The (10-10) face of InNiTh (space group P-62m, #189) (t_film = 12.5 Å) was studied in PET-OMat-S (machine-learned potential), where its specific surface energy equals 1.2 J/m^2.
Within DFT (PBE), the (010) face of O2Si (space group Pna21, #33) (t_film = 7.1 Å) (remark: doubtful: it includes the strain energy of another functional's geometry) is found to have a specific surface energy of 1.9 J/m^2. When O2Si (amorphous) is measured, the mean surface energy is 0.259 J/m² (296 K, surface in air, HF solution calorimetry).
The (110) face of cubic Li2S (t_film = 8.1 Å) was studied in BLYP (remark: doubtful: it includes the strain energy of another functional's geometry), where its specific surface energy equals 0.4 J/m^2.
The (001) face of ε-NTi2 (space group P42/mnm, #136) (t_film = 7.5 Å) was studied in MACE-MPA-0 (machine-learned potential), where its specific surface energy equals 2.6 J/m^2.